When the hafnium tin sulfide HfSnS$_3$ (space group Cmc2$_1$, orthorhombic) is calculated with HSE06, on the structure from r2SCAN+rVV10, the electronic permittivity in HSE06 is 8.73.
We ran HSE06, on the structure from r2SCAN on B4 In1 Li1 O10 Sr2 (space group P2$_1$/c, monoclinic) and found that its electronic permittivity in HSE06 is 2.84.
We ran HSE06, on the structure from r2SCAN+rVV10 on S2 Sb1 (space group C2/m, monoclinic) and found that its electronic permittivity in HSE06 is 9.99.
When C3 Eu1 N6 Na4 (space group Im$\bar{3}$m, cubic) is calculated with HSE06, on the structure from r2SCAN, the electronic permittivity in HSE06 is 3.38.
When the bismuth indium sulfide BiIn$_2$S$_4$ (space group P4/nnc, tetragonal) is calculated with HSE06, on the structure from r2SCAN, the electronic permittivity in HSE06 is 6.03.
When Ba3 N1 Nb5 O14 (space group Pc, monoclinic) is calculated with HSE06, on the structure from r2SCANh, the electronic permittivity in HSE06 is 4.78.
We ran HSE06, on the structure from r2SCAN+U on the niobium vanadium oxide Nb$_2$VO$_4$ (space group Pnnm, orthorhombic) and found that its electronic permittivity in HSE06 is 9.41.
When As1 Ga4 Sb3 (space group P$\bar{4}$3m, cubic) is calculated with HSE06, on the structure from r2SCAN+rVV10, the electronic permittivity in HSE06 is 13.32. In experiments on GaAs0.25Sb0.75 (alloy), the electronic permittivity is 12.1 (film, 77 K, spectral thermal emittance).
We ran HSE06, on the structure from r2SCAN+rVV10 on S6 Sb4 Se1 (space group P2, monoclinic) and found that its electronic permittivity in HSE06 is 8.47.
When O2 Si1 (space group C2/m, monoclinic) is calculated with HSE06, on the structure from r2SCAN, the electronic permittivity in HSE06 is 2.28. When O2 Si1 (phase not stated) is measured, the electronic permittivity is 2.3 (square of refractive index).
When the gadolinium silver oxide GdAgO$_3$ (space group Pbcm, orthorhombic) is calculated with HSE06, on the structure from r2SCAN, the electronic permittivity in HSE06 is 5.62.
When the rubidium erbium chloride Rb$_2$ErCl$_5$ (space group Pnma, orthorhombic) is calculated with HSE06, on the structure from r2SCAN+rVV10, the electronic permittivity in HSE06 is 2.62.
We ran HSE06, on the structure from r2SCAN on Li2C2O4 (space group P21/c) and found that its electronic permittivity in HSE06 is 2.53.
We ran HSE06, on the structure from r2SCAN on LiBO2 (space group P21/c) and found that its electronic permittivity in HSE06 is 2.46.
When the lithium tantalum oxide Li$_3$TaO$_4$ (space group P2/c, monoclinic) is calculated with HSE06, on the structure from r2SCAN, the electronic permittivity in HSE06 is 3.47.
We ran HSE06, on the structure from r2SCANh on the mercury titanium oxide HgTi$_2$O$_5$ (space group P$\bar{1}$, triclinic) and found that its electronic permittivity in HSE06 is 4.83.